First-principles data

1. amorphous Si<sub>2</sub>N<sub>2</sub>O with NH<sub>2</sub>, OH and NH surface densities of 1.7, 3.4 and 3.4 nm⁻², respectively, etch step (*NH)2(*O)Si(OH) + HF(g) + NH3(g) → (*NH)2(*O)SiF + H2O(g) + NH3(g) (HF replacing OH, with NH3 as the proton's relay), reacting Si: initial d(Si-O) = 1.62, 1.66 Å, d(Si-N) = 1.70, 1.73 Å, 1.62 Å bond broken, 1.18 nm² supercell: HSE06-D3(BJ)//r²SCAN+rVV10 (remark: one patch of a glass that a learned potential made; one site of one small amorphous model; the surface is metastable, as it has a lower form) calculated gap of the thin slab with its surface states (before the step) 5.19 eV, highest occupied level of the slab (before the step, relative to vacuum) -6.25 eV, lowest unoccupied level of the slab (before the step, relative to vacuum) -1.06 eV
2. reduced-density amorphous InGaZnO<sub>4</sub> (ρ = 4.75 g cm⁻³), O atom (bonded to 1 In and 2 Zn; 4.00 Å from the defect) at an O vacancy (charge 0; the missing O was bonded to 3 In; nearest metals In at 1.9 Å, In at 2.0 Å, In at 3.0 Å, Zn at 3.3 Å and In at 3.6 Å): DFT (r2SCAN) (remark: not checked against measurements; a learned potential made the glass; with the core hole its sign may differ) initial-state O 1s binding-energy shift (relative to its element's mean in the defect-free film) -0.43 eV, initial-state O 1s binding-energy shift (relative to the same atom without the defect) -0.03 eV
3. gaseous SiMe(NiPr2), name: (diisopropylamido)(methyl)silicon: ωB97M-V//ωB97X-D3(BJ) (remark: not checked against measurements) adiabatic ionization energy 7.26 eV
4. insertion ZrF<sub>4</sub>(g) + SiH<sub>2</sub>(g) → Zr(SiH<sub>2</sub>F)F<sub>3</sub>(g): transition-state theory with Eckart tunneling on ωB97M-V//ωB97X-D3(BJ) (remark: this method missed its lab check on rates; in ωB97M-V at 300 °C it's limited by collisions, so only an upper bound; overstated, as the saddle lies below the reactants; may be far slower at low pressure) log10 of the reaction probability per collision (100 °C, high-pressure limit) 0.0, log10 of the reaction probability per collision (200 °C, high-pressure limit) 0.0, log10 of the reaction probability per collision (300 °C, high-pressure limit) 0.0, log10 of the reaction probability per collision (400 °C, high-pressure limit) 0.0